With r2SCAN+rVV10, we obtain for SnMnCu2Te3S (space group #8) (at 300 K) a phonon frequency at 50% of cumulative κ_lat (grain size 100 nm) of 40 1/cm and a phonon frequency at 90% of cumulative κ_lat (grain size 100 nm) of 76 1/cm.